Compound & Symmetry & System & Method & Remark & Result \\
\hline
In₂O(PO₄) & P-1 & p-type carriers & r2SCAN+SOC & - & thermoelectric power (TEP) at 900 K with doping of 1e+18 per cubic centimetre 799 μV/K; thermoelectric power (TEP) at 900 K with doping of 1e+19 per cubic centimetre 601 μV/K; thermoelectric power (TEP) at 900 K with doping of 1e+20 per cubic centimetre 402 μV/K; thermoelectric power (TEP) at 900 K with doping of 1e+21 per cubic centimetre 203 μV/K \\
BeSnSb₂ & I-42d & p-type carriers & r2SCAN+SOC & The undoped crystal's own electrons and holes change the coefficient by 10 μV/K or more up to 10¹⁹ per cm³ at 300 K, up to 10¹⁹ at 600 K and up to 10²⁰ at 900 K, and the second set's often at heavier doping and lower temperature too. Those values hang on the gap, and on giving electrons and holes the same relaxation time. r2SCAN usually makes a gap too narrow. HSE06 gives these bands a gap of 0.37 eV & thermoelectric power (TEP) at 900 K with doping of 1e+18 per cubic centimetre 11 μV/K; thermoelectric power (TEP) at 900 K with doping of 1e+19 per cubic centimetre 46 μV/K; thermoelectric power (TEP) at 900 K with doping of 1e+20 per cubic centimetre 150 μV/K \\
C₁₂H₆Li₂O₄ & P2₁/c & p-type carriers & r2SCAN+SOC & - & thermoelectric power (TEP) at 900 K with doping of 1e+18 per cubic centimetre 766 μV/K; thermoelectric power (TEP) at 900 K with doping of 1e+19 per cubic centimetre 568 μV/K; thermoelectric power (TEP) at 900 K with doping of 1e+20 per cubic centimetre 369 μV/K; thermoelectric power (TEP) at 900 K with doping of 1e+21 per cubic centimetre 163 μV/K \\
CaLa₂S₂F₄ & I4/mmm & p-type carriers & HSE06+SOC & - & thermoelectric power (TEP) at 900 K with doping of 1e+18 per cubic centimetre 703 μV/K; thermoelectric power (TEP) at 900 K with doping of 1e+19 per cubic centimetre 505 μV/K; thermoelectric power (TEP) at 900 K with doping of 1e+20 per cubic centimetre 314 μV/K; thermoelectric power (TEP) at 900 K with doping of 1e+21 per cubic centimetre 163 μV/K \\
VO₂F & Pnma & free carriers (electrons) & r2SCAN+SOC & - & thermoelectric power (TEP) at 900 K with doping of 1e+18 per cubic centimetre -850 μV/K; thermoelectric power (TEP) at 900 K with doping of 1e+19 per cubic centimetre -651 μV/K; thermoelectric power (TEP) at 900 K with doping of 1e+20 per cubic centimetre -453 μV/K; thermoelectric power (TEP) at 900 K with doping of 1e+21 per cubic centimetre -257 μV/K \\
KBrF4 & I4/mcm & electrons & r2SCAN+SOC & - & thermoelectric power (TEP) at 900 K with doping of 1e+18 per cubic centimetre -704 μV/K; thermoelectric power (TEP) at 900 K with doping of 1e+19 per cubic centimetre -506 μV/K; thermoelectric power (TEP) at 900 K with doping of 1e+20 per cubic centimetre -310 μV/K; thermoelectric power (TEP) at 900 K with doping of 1e+21 per cubic centimetre -134 μV/K \\
zinc-blende GeSi & F-43m & electrons & HSE06+SOC & - & thermoelectric power (TEP) at 900 K with doping of 1e+18 per cubic centimetre -625 μV/K; thermoelectric power (TEP) at 900 K with doping of 1e+19 per cubic centimetre -458 μV/K; thermoelectric power (TEP) at 900 K with doping of 1e+20 per cubic centimetre -265 μV/K; thermoelectric power (TEP) at 900 K with doping of 1e+21 per cubic centimetre -114 μV/K \\
Hf₃SiO₈ & P-43m & p-type carriers & HSE06+SOC & The holes are so heavy that they may hop rather than move in bands, which the calculation assumes & thermoelectric power (TEP) at 900 K with doping of 1e+18 per cubic centimetre 913 μV/K; thermoelectric power (TEP) at 900 K with doping of 1e+19 per cubic centimetre 715 μV/K; thermoelectric power (TEP) at 900 K with doping of 1e+20 per cubic centimetre 517 μV/K; thermoelectric power (TEP) at 900 K with doping of 1e+21 per cubic centimetre 317 μV/K \\
Be₂SnSiAs₄ & I-4 & p-type carriers & HSE06+SOC & - & thermoelectric power (TEP) at 900 K with doping of 1e+18 per cubic centimetre 601 μV/K; thermoelectric power (TEP) at 900 K with doping of 1e+19 per cubic centimetre 406 μV/K; thermoelectric power (TEP) at 900 K with doping of 1e+20 per cubic centimetre 228 μV/K; thermoelectric power (TEP) at 900 K with doping of 1e+21 per cubic centimetre 99 μV/K \\
beta-HfB₂O₅ & - & free carriers (electrons) & HSE06+SOC & - & thermoelectric power (TEP) at 900 K with doping of 1e+18 per cubic centimetre -766 μV/K; thermoelectric power (TEP) at 900 K with doping of 1e+19 per cubic centimetre -568 μV/K; thermoelectric power (TEP) at 900 K with doping of 1e+20 per cubic centimetre -371 μV/K; thermoelectric power (TEP) at 900 K with doping of 1e+21 per cubic centimetre -184 μV/K \\
Sr3Ag2Sc2O5S2 & I4/mmm & electrons & r2SCAN+SOC & - & thermoelectric power (TEP) at 900 K with doping of 1e+18 per cubic centimetre -560 μV/K; thermoelectric power (TEP) at 900 K with doping of 1e+19 per cubic centimetre -362 μV/K; thermoelectric power (TEP) at 900 K with doping of 1e+20 per cubic centimetre -174 μV/K \\
Ba₂TiO₄ & I4/mmm & p-type carriers & r2SCAN+SOC & - & thermoelectric power (TEP) at 900 K with doping of 1e+18 per cubic centimetre 806 μV/K; thermoelectric power (TEP) at 900 K with doping of 1e+19 per cubic centimetre 608 μV/K; thermoelectric power (TEP) at 900 K with doping of 1e+20 per cubic centimetre 410 μV/K; thermoelectric power (TEP) at 900 K with doping of 1e+21 per cubic centimetre 218 μV/K \\
PbAl2S4 & Cccm & electrons & HSE06+SOC & - & thermoelectric power (TEP) at 900 K with doping of 1e+18 per cubic centimetre -665 μV/K; thermoelectric power (TEP) at 900 K with doping of 1e+19 per cubic centimetre -467 μV/K; thermoelectric power (TEP) at 900 K with doping of 1e+20 per cubic centimetre -272 μV/K; thermoelectric power (TEP) at 900 K with doping of 1e+21 per cubic centimetre -107 μV/K \\
Ca₆HfO₈ & Fm-3m & free carriers (electrons) & HSE06+SOC & - & thermoelectric power (TEP) at 900 K with doping of 1e+18 per cubic centimetre -697 μV/K; thermoelectric power (TEP) at 900 K with doping of 1e+19 per cubic centimetre -499 μV/K; thermoelectric power (TEP) at 900 K with doping of 1e+20 per cubic centimetre -304 μV/K; thermoelectric power (TEP) at 900 K with doping of 1e+21 per cubic centimetre -130 μV/K \\
Ba₃V₂S₈ & R-3m & free carriers (electrons) & r2SCAN+SOC & The undoped crystal's own electrons and holes change the coefficient by 10 μV/K or more up to 10¹⁸ per cm³ at 900 K, and the second set's often at heavier doping and lower temperature too. Those values hang on the gap, and on giving electrons and holes the same relaxation time. r2SCAN usually makes a gap too narrow. HSE06 gives these bands a gap of 2.12 eV & thermoelectric power (TEP) at 900 K with doping of 1e+18 per cubic centimetre -748 μV/K; thermoelectric power (TEP) at 900 K with doping of 1e+19 per cubic centimetre -577 μV/K; thermoelectric power (TEP) at 900 K with doping of 1e+20 per cubic centimetre -378 μV/K; thermoelectric power (TEP) at 900 K with doping of 1e+21 per cubic centimetre -180 μV/K \\
In₂Te₃ & I4₁md & p-type carriers & r2SCAN+SOC & - & thermoelectric power (TEP) at 900 K with doping of 1e+18 per cubic centimetre 606 μV/K; thermoelectric power (TEP) at 900 K with doping of 1e+19 per cubic centimetre 412 μV/K; thermoelectric power (TEP) at 900 K with doping of 1e+20 per cubic centimetre 232 μV/K; thermoelectric power (TEP) at 900 K with doping of 1e+21 per cubic centimetre 95 μV/K \\
CdZn₄Te₄Se & Imm2 & p-type carriers & r2SCAN+SOC & - & thermoelectric power (TEP) at 900 K with doping of 1e+18 per cubic centimetre 616 μV/K; thermoelectric power (TEP) at 900 K with doping of 1e+19 per cubic centimetre 419 μV/K; thermoelectric power (TEP) at 900 K with doping of 1e+20 per cubic centimetre 230 μV/K; thermoelectric power (TEP) at 900 K with doping of 1e+21 per cubic centimetre 88 μV/K \\
Tl2HgGeTe4 & I-42m & electrons & r2SCAN+SOC & The undoped crystal's own electrons and holes change the coefficient by 10 μV/K or more up to 10¹⁸ per cm³ at 300 K, up to 10¹⁹ at 600 K and up to 10²⁰ at 900 K, and the second set's often at heavier doping and lower temperature too. Those values hang on the gap, and on giving electrons and holes the same relaxation time. r2SCAN usually makes a gap too narrow. HSE06 gives these bands a gap of 0.32 eV & thermoelectric power (TEP) at 900 K with doping of 1e+18 per cubic centimetre -133 μV/K; thermoelectric power (TEP) at 900 K with doping of 1e+19 per cubic centimetre -151 μV/K; thermoelectric power (TEP) at 900 K with doping of 1e+20 per cubic centimetre -170 μV/K; thermoelectric power (TEP) at 900 K with doping of 1e+21 per cubic centimetre -79 μV/K \\
Hf₂Pd₂AlBi & I-42d & free carriers (electrons) & r2SCAN+SOC & The undoped crystal's own electrons and holes change the coefficient by 10 μV/K or more up to 10¹⁹ per cm³ at 600 K and up to 10²⁰ at 900 K, and the second set's often at heavier doping and lower temperature too. Those values hang on the gap, and on giving electrons and holes the same relaxation time. HSE06 gives these bands a gap of 0.56 eV & thermoelectric power (TEP) at 900 K with doping of 1e+18 per cubic centimetre -106 μV/K; thermoelectric power (TEP) at 900 K with doping of 1e+19 per cubic centimetre -194 μV/K; thermoelectric power (TEP) at 900 K with doping of 1e+20 per cubic centimetre -270 μV/K; thermoelectric power (TEP) at 900 K with doping of 1e+21 per cubic centimetre -124 μV/K \\
In₇RhGeO₈ & F-43m & p-type carriers & r2SCAN+SOC & The undoped crystal's own electrons and holes change the coefficient by 10 μV/K or more up to 10¹⁹ per cm³ at 900 K, and the second set's often at heavier doping and lower temperature too. Those values hang on the gap, and on giving electrons and holes the same relaxation time. r2SCAN usually makes a gap too narrow. HSE06 gives these bands a gap of 1.66 eV; The holes are so heavy that they may hop rather than move in bands, which the calculation assumes & thermoelectric power (TEP) at 900 K with doping of 1e+18 per cubic centimetre 4 μV/K; thermoelectric power (TEP) at 900 K with doping of 1e+19 per cubic centimetre 662 μV/K; thermoelectric power (TEP) at 900 K with doping of 1e+20 per cubic centimetre 485 μV/K; thermoelectric power (TEP) at 900 K with doping of 1e+21 per cubic centimetre 284 μV/K \\
BiIn₃S₄ & Cc & free carriers (electrons) & r2SCAN+SOC & The undoped crystal's own electrons and holes change the coefficient by 10 μV/K or more up to 10¹⁸ per cm³ at 900 K, and the second set's often at heavier doping and lower temperature too. Those values hang on the gap, and on giving electrons and holes the same relaxation time. r2SCAN usually makes a gap too narrow. HSE06 gives these bands a gap of 1.05 eV & thermoelectric power (TEP) at 900 K with doping of 1e+18 per cubic centimetre -426 μV/K; thermoelectric power (TEP) at 900 K with doping of 1e+19 per cubic centimetre -294 μV/K; thermoelectric power (TEP) at 900 K with doping of 1e+20 per cubic centimetre -131 μV/K \\
Au2O3 & Fdd2 & holes & r2SCAN+SOC & The undoped crystal's own electrons and holes change the coefficient by 10 μV/K or more up to 10¹⁸ per cm³ at 900 K, and the second set's often at heavier doping and lower temperature too. Those values hang on the gap, and on giving electrons and holes the same relaxation time. r2SCAN usually makes a gap too narrow. HSE06 gives these bands a gap of 2.47 eV & thermoelectric power (TEP) at 900 K with doping of 1e+18 per cubic centimetre 482 μV/K; thermoelectric power (TEP) at 900 K with doping of 1e+19 per cubic centimetre 615 μV/K; thermoelectric power (TEP) at 900 K with doping of 1e+20 per cubic centimetre 421 μV/K; thermoelectric power (TEP) at 900 K with doping of 1e+21 per cubic centimetre 225 μV/K \\
Ge₂SiO₆ & C2/c & p-type carriers & HSE06+SOC & The holes are so heavy that they may hop rather than move in bands, which the calculation assumes & thermoelectric power (TEP) at 900 K with doping of 1e+18 per cubic centimetre 825 μV/K; thermoelectric power (TEP) at 900 K with doping of 1e+19 per cubic centimetre 627 μV/K; thermoelectric power (TEP) at 900 K with doping of 1e+20 per cubic centimetre 428 μV/K; thermoelectric power (TEP) at 900 K with doping of 1e+21 per cubic centimetre 226 μV/K \\
MgHfPd₂Bi₂ & I-42d & p-type carriers & HSE06+SOC & - & thermoelectric power (TEP) at 900 K with doping of 1e+18 per cubic centimetre 24 μV/K; thermoelectric power (TEP) at 900 K with doping of 1e+19 per cubic centimetre 34 μV/K; thermoelectric power (TEP) at 900 K with doping of 1e+20 per cubic centimetre 101 μV/K; thermoelectric power (TEP) at 900 K with doping of 1e+21 per cubic centimetre 80 μV/K \\